First-principles data

When Au migration by the vacancy mechanism in Zr (P63/mmc) (on Zr's site, paired with a vacancy of Zr) is calculated with optB86b-vdW on r2SCAN geometries (remark: not checked against measurements), the migration energy in the (001) plane is 0.88 eV, the upper bound on the migration barrier for three-dimensional diffusion is 0.97 eV, the maximum saddle-point energy of the dopant-moving jumps, with the lowest dopant–vacancy pair as zero is 0.88 eV and the impurity–vacancy binding energy (positive if attractive) is 0.12 eV.
We ran DFT-r2SCAN on vanadium diffusion via vacancies in Ta2AlC (P63/mmc) (occupying the Al lattice site, associated with a missing Al atom) (remark: not checked against measurements; activation energies built on it missed their lab check) and found that its migration energy in the (001) plane is 1.18 eV and its maximum saddle-point energy of the dopant-moving jumps, with the lowest dopant–vacancy pair as zero is 1.18 eV.
We ran DFT-r2SCAN on Cd migration by the vacancy mechanism in ZrN (Fm-3m) (on N's site, paired with a vacancy of N) (remark: not checked against measurements; activation energies built on it missed their lab check) and found that its barrier to long-range 3D migration is 3.34 eV and its maximum saddle-point energy of the dopant-moving jumps, with the lowest dopant–vacancy pair as zero is 2.38 eV.
We ran DFT-r2SCAN on Ga migration by the interstitial mechanism in Ti2AlC (P63/mmc) (remark: not checked against measurements) and found that its migration energy in the (001) plane is 0.16 eV, its upper bound on the migration barrier for three-dimensional diffusion is 7.50 eV and its solution energy at the highest saddle point, relative to bulk Ga is 0.40 eV.